compound  space group  theory  result
tetragonal FeGaMn2  #123  r2SCAN+SOC  N(E) within ~0.4 eV of E_F 0.686 states/eV per atom; largest single-site spin moment (m_max) 2.806 μB; maximum absolute local orbital moment 0.028 μB
trigonal Au2BiIn2  #156  DFT (r2SCAN)  N(E) within ~0.4 eV of E_F 0.402 states/eV per atom